First-principles data

| Crystal | Space group | Method | ΔH_f [eV per atom] |
|---|---|---|---|
| LiNi₂O(PO₄) | Cc | r2SCAN+U | -1.91 |
| Sn₂MoTe₅ | Cm | r2SCAN+rVV10 | -0.14 |